Calculations on the reaction HBr(g) → Br(surface) + 1/2 H2(g) on initially bare Si0.5Ge0.5(100), with buckled dimers (p(2×2)), after adsorbing 13.1 Br per nm² (1.23 nm² slab cell) with RPBE//r²SCAN+rVV10 (remark: r2SCAN+rVV10 missed its lab check on metals; a rebuilt layer, which a real surface needn't reach; one random arrangement of the alloy) yield a coverage-averaged reaction energy, 0 → this coverage of -0.64 eV.
Calculations on the reaction O(surface) + 2 HF(g) → 2 F(surface) + H2O(g) on initially bare wurtzite ZnO(10-10), after replacing 8.9 O per nm² by 2 F each (1.34 nm² cell) with RPBE//r²SCAN+rVV10 (remark: not checked against measurements) yield a coverage-averaged reaction energy, 0 → this coverage of -1.08 eV and a mean energy of reaction for raising the coverage from 6.0 per nm² to this value of -0.27 eV.
Calculations on the reaction H2O(g) → O(surface) + H2(g) on bare Rh(100) following oxygen adsorption, 10.5 × 10¹⁴ cm⁻² O added (1.15 nm² slab cell) with rev-vdW-DF2//r²SCAN+rVV10 (remark: r2SCAN+rVV10 missed its lab check; a rebuilt layer, which a real surface needn't reach) yield a coverage-averaged reaction energy, 0 → this coverage of 0.60 eV.
Calculations on the reaction H(g) → H(surface) on initially bare Ru(0001), after adsorbing 5.3 H per nm² (0.76 nm² cell) with r²SCAN+rVV10 (remark: this method missed its lab check) yield a coverage-averaged reaction energy, 0 → this coverage of -3.04 eV.
With rev-vdW-DF2//r²SCAN+rVV10, we obtain for the reaction HBr(g) → Br(surface) + 1/2 H2(g) on Br-covered TiN(100) at a coverage of 5.6 Br atoms/nm², starting from the clean surface (0.71 nm² slab cell) (remark: not checked against measurements) a coverage-averaged reaction energy, 0 → this coverage of -1.54 eV.
Calculations on the reaction 1/2 N2(g) → N(surface) on N-covered RuAl(110) at a coverage of 16.0 N atoms/nm², starting from the clean surface (1.00 nm² slab cell) with RPBE//r²SCAN+rVV10 (remark: r2SCAN+rVV10 missed its lab check; a rebuilt layer, which a real surface needn't reach; r2SCAN+rVV10's magnetism here may be an artefact) yield a coverage-averaged reaction energy, 0 → this coverage of 0.12 eV and a mean energy of reaction for raising the coverage from 12.0 per nm² to this value of 0.24 eV.
Calculations on the reaction O(surface) + 1/2 S2(g) → S(surface) + 1/2 O2(g) on pristine a-InGaZnO$_{4}$ after substitution of S for 0.9 O/nm² (1.16 nm² slab cell) with HSE06//r²SCAN+rVV10 (remark: not checked against measurements; one patch of a glass that a learned potential made) yield a coverage-averaged reaction energy, 0 → this coverage of 0.19 eV.
Calculations on the reaction HBr(g) → Br(surface) + 1/2 H2(g) on Br-covered NiAl(110) at a coverage of 13.0 Br atoms/nm², starting from the clean surface (0.92 nm² slab cell) with rev-vdW-DF2//r²SCAN+rVV10 (remark: r2SCAN+rVV10 missed its lab check; a rebuilt layer, which a real surface needn't reach) yield a coverage-averaged reaction energy, 0 → this coverage of -1.04 eV.
Calculations on the reaction Cl(g) → Cl(surface) on initially unpassivated, dimerized silicon (100) in the buckled p(2×2) structure, after adsorbing 13.5 chlorine atoms per nm² (1.18 nm² slab cell) with RPBE//r²SCAN+rVV10 (remark: r2SCAN+rVV10 missed its lab check on metals; a rebuilt layer, which a real surface needn't reach) yield a coverage-averaged reaction energy, 0 → this coverage of -3.04 eV.
Calculations on the reaction HCl(g) → HCl(surface, split or whole) on hydroxylated rutile SnO2(110), with 4.7 terminal OH and 4.7 bridging OH per nm², after adsorbing 6.2 HCl per nm² (1.29 nm² slab cell) with rev-vdW-DF2//r²SCAN+rVV10 (remark: not checked against measurements; sensitive to the slab's thickness) yield a coverage-averaged reaction energy, 0 → this coverage of -0.86 eV and a mean energy of reaction for raising the coverage from 4.7 per nm² to this value of -0.53 eV.
Calculations on the reaction HBr(g) → Br(surface) + 1/2 H2(g) on bare Ir(111) following bromine adsorption, 3.9 × 10¹⁴ cm⁻² Br added (0.76 nm² slab cell) with r²SCAN+rVV10 (remark: this method missed its lab check) yield a coverage-averaged reaction energy, 0 → this coverage of -1.50 eV.
With HSE06//r²SCAN+rVV10, we obtain for the reaction HCl(g) → HCl(surface, split or whole) on (111) surface of cubic bixbyite Y$_{2}$O$_{3}$, initially clean, following adsorption of 9.3 HCl nm⁻² (1.94 nm² slab cell) (remark: not checked against measurements; a rebuilt layer, which a real surface needn't reach) a coverage-averaged reaction energy, 0 → this coverage of -1.51 eV and a mean energy of reaction for raising the coverage from 6.2 per nm² to this value of -0.78 eV.